{"compound": "ScLa4", "space_group": "No. 139", "system": "(110) slab, 10.2 Å thick film", "method": "hybrid DFT (HSE06)", "computed band gap Eg [eV]": 0.00}
{"compound": "MnCa2I6", "space_group": "No. 162", "system": "freestanding sheet, thickness of 2 layers", "method": "PBEsol+DMFT", "computed band gap Eg [eV]": 4.09}
{"compound": "Li3Sb", "space_group": "No. 71", "method": "GW (G0W0@HSE06)", "computed band gap Eg [eV]": 1.31, "experiment": "Li3Sb (hexagonal, P63/mmc): band gap = 1.0 eV (n-type photocathode)"}
{"compound": "AlGa2N2P", "space_group": "No. 44", "method": "HISS", "computed band gap Eg [eV]": 1.57}
{"compound": "ZnCdMgSe3", "space_group": "No. 186", "method": "hybrid DFT (HSE06)", "computed band gap Eg [eV]": 2.08}
{"compound": "HfCu2Se3", "space_group": "No. 11", "method": "PBE0", "computed band gap Eg [eV]": 1.84}
{"compound": "Ag3Y3Cd4Mg2", "space_group": "No. 44", "method": "hybrid DFT (HSE06)", "computed band gap Eg [eV]": 0.00}
{"compound": "Zr6MoRh", "space_group": "I4/mmm", "system": "(100) surface, 4.6 Å film", "method": "DFT (r2SCAN)", "computed band gap Eg [eV]": 0.00}
{"compound": "Al3AuRu2", "system": "(110) surface slab, slab thickness of about 11 Å, surface indexed in the ordered cell", "method": "hybrid DFT (HSE06)", "computed band gap Eg [eV]": 0.00}
{"compound": "Bi3PtBa", "space_group": "No. 31", "system": "(010) slab, 6.5 Å thick film", "method": "r2SCAN+D3(BJ)", "computed band gap Eg [eV]": 0.00}
{"compound": "ScW", "space_group": "P4/nmm", "system": "(001) surface, 15.0 Å film", "method": "r2SCAN+SOC", "computed band gap Eg [eV]": 0.00}
{"compound": "CuTa5", "space_group": "No. 2", "method": "DFT (r2SCAN)", "computed band gap Eg [eV]": 0.00}